Pt5NiAu4 (P4/mmm) was studied in PBEsol+DMFT, where its max. long-lived d moment (PM state) equals 0.436 μ_B, its maximum instantaneous local moment of a d shell equals 1.058 μ_B and its m*/m_band equals 1.282.
Within PBEsol+DMFT, Fe5Zn (Cmmm) is found to have a max. long-lived d moment (PM state) of 2.122 μ_B and a maximum instantaneous local moment of a d shell of 2.505 μ_B.
Fe2Ni3Pd4 (C2/m) was studied in PBEsol+DMFT, where its max. long-lived d moment (PM state) equals 2.813 μ_B and its maximum instantaneous local moment of a d shell equals 2.953 μ_B.
Within PBEsol+DMFT, BaCoRh4P2 (Immm) is found to have a max. long-lived d moment (PM state) of 0.497 μ_B, a maximum instantaneous local moment of a d shell of 1.463 μ_B and a m*/m_band of 1.396.
YCu2O4 (I4_1/a) (-1.5% (001) biaxial strain) was studied in PBEsol+DMFT, where its max. long-lived d moment (PM state) equals 0.323 μ_B, its maximum instantaneous local moment of a d shell equals 0.863 μ_B and its m*/m_band equals 2.072.
V3GeN2 (P6_3/mmc) was studied in PBEsol+DMFT, where its max. long-lived d moment (PM state) equals 0.427 μ_B, its maximum instantaneous local moment of a d shell equals 1.856 μ_B and its m*/m_band equals 1.502.
V4Fe7RhSi4 (P-43m) (cell parameters taken from Mn4Fe7RhSi4) was studied in PBEsol+DMFT, where its max. long-lived d moment (PM state) equals 0.616 μ_B, its maximum instantaneous local moment of a d shell equals 1.774 μ_B and its m*/m_band equals 1.777.
Within PBEsol+DMFT, Ca2MnBiO6 (C2/m) (-0.8% uniaxial strain along [010]) is found to have a max. long-lived d moment (PM state) of 3.144 μ_B and a maximum instantaneous local moment of a d shell of 3.344 μ_B.
Within PBEsol+DMFT, Ti6Ga2Se (Fm-3m) is found to have a max. long-lived d moment (PM state) of 0.102 μ_B and a maximum instantaneous local moment of a d shell of 1.658 μ_B.
B2 RuAl (Pm-3m) was studied in PBEsol+DMFT, where its max. long-lived d moment (PM state) equals 0.136 μ_B, its maximum instantaneous local moment of a d shell equals 1.406 μ_B and its m*/m_band equals 1.202.
MgPd4O8 (R-3m) (+2.4% shear strain between [11-20] and [1-100]) was studied in PBEsol+DMFT, where its max. long-lived d moment (PM state) equals 1.635 μ_B and its maximum instantaneous local moment of a d shell equals 1.737 μ_B.
FeCo3Ni3 (R3m) was studied in PBEsol+DMFT, where its max. long-lived d moment (PM state) equals 1.517 μ_B, its maximum instantaneous local moment of a d shell equals 2.259 μ_B and its m*/m_band equals 2.353.
Ba2CoZnSe6 (Fm-3m) was studied in PBEsol+DMFT, where its max. long-lived d moment (PM state) equals 0.776 μ_B, its maximum instantaneous local moment of a d shell equals 1.508 μ_B and its m*/m_band equals 1.436.
CrNiCo4Al2 (R-3m) was studied in PBEsol+DMFT, where its max. long-lived d moment (PM state) equals 1.982 μ_B, its maximum instantaneous local moment of a d shell equals 2.686 μ_B and its m*/m_band equals 2.641.
Within PBEsol+DMFT, ReFeRhGe (F-43m) is found to have a max. long-lived d moment (PM state) of 1.871 μ_B and a maximum instantaneous local moment of a d shell of 2.269 μ_B.
Ti6Ga2N (Fm-3m) was studied in PBEsol+DMFT, where its max. long-lived d moment (PM state) equals 0.247 μ_B, its maximum instantaneous local moment of a d shell equals 1.635 μ_B and its m*/m_band equals 1.312.
FeCo2Sn (P4/mmm) (+0.8% (001) biaxial strain) was studied in PBEsol+DMFT, where its max. long-lived d moment (PM state) equals 2.558 μ_B and its maximum instantaneous local moment of a d shell equals 2.748 μ_B.
Within PBEsol+DMFT, Ti2O (dititanium monoxide) (P4_2/mnm) (cell parameters taken from Zr2O) is found to have a max. long-lived d moment (PM state) of 0.289 μ_B, a maximum instantaneous local moment of a d shell of 1.641 μ_B and a m*/m_band of 1.444.
Within PBEsol+DMFT, GdNiGa4Ge2 (R-3m) is found to have a max. long-lived d moment (PM state) of 0.000 μ_B, a maximum instantaneous local moment of a d shell of 0.968 μ_B and a m*/m_band of 1.031.
Within PBEsol+DMFT, La3Mn2N3P2 (I4/mmm) is found to have a max. long-lived d moment (PM state) of 1.550 μ_B and a maximum instantaneous local moment of a d shell of 2.379 μ_B.
Sc4CoCu3 (P4/mmm) (-2.4% (001) biaxial strain) was studied in PBEsol+DMFT, where its max. long-lived d moment (PM state) equals 0.259 μ_B, its maximum instantaneous local moment of a d shell equals 1.411 μ_B and its m*/m_band equals 1.171.
Within PBEsol+DMFT, Cr4AgZnTe8 (F-43m) is found to have a max. long-lived d moment (PM state) of 3.454 μ_B and a maximum instantaneous local moment of a d shell of 3.654 μ_B.
ZrNbNi2Si4 (P4mm) was studied in PBEsol+DMFT, where its max. long-lived d moment (PM state) equals 0.123 μ_B, its maximum instantaneous local moment of a d shell equals 1.721 μ_B and its m*/m_band equals 1.205.
Ti6W5Al (Immm) ([100] axis strained by +3%, remaining dimensions unchanged) was studied in PBEsol+DMFT, where its max. long-lived d moment (PM state) equals 0.122 μ_B, its maximum instantaneous local moment of a d shell equals 1.599 μ_B and its m*/m_band equals 1.070.